Computed values

monoclinic AgCuO2 (001) (P21/c, monoclinic), 4.8 Å slab by r2SCAN meta-GGA => calculated band gap 0.00 eV
tetragonal NiBiO4 (100) (I41md, tetragonal), 10.0 Å slab by HSE06 hybrid DFT => calculated band gap 0.90 eV
rhombohedral Fe6Co (R-3m, rhombohedral) by HSE06 hybrid DFT => calculated band gap 0.00 eV
cubic MgHfCuZn (110) (F-43m, cubic), 4.5 Å slab by HISS => calculated band gap 0.00 eV
orthorhombic CrAl (Pnma, orthorhombic) by DFT-LDA => calculated band gap 0.00 eV
trigonal Ca2MgO3 (11-20) (P-3m1, trigonal), 6.5 Å slab by sX-LDA => calculated band gap 3.43 eV
Ta2Ru (I4/mmm) by HISS+SOC => calculated band gap 0.00 eV
rhombohedral In2S2Se (R-3m, rhombohedral) by HSEsol => calculated band gap 1.10 eV
orthorhombic Al2Ga3Sb3Se3 (Pmm2, orthorhombic) by MS0 => calculated band gap 0.46 eV
YbPb (P4/mmm) by DFT-LDA (remark: 4f levels left out) => calculated band gap 0.00 eV
K2AlF6, (10-10) surface slab, approximately 10 Å thick, indexed in the ordered unit cell, with Na on the outermost K sites by HSE06 hybrid DFT => calculated band gap 0.00 eV
tetragonal Sc4HfRu (110) (P4/mmm, tetragonal), 6.8 Å slab by HSE06 hybrid DFT => calculated band gap 0.00 eV